First-principles data

With DFT-PBEsol, we obtain for Co2Ni3Pt2 [I4/mmm] an E_form of 0.03 eV/atom.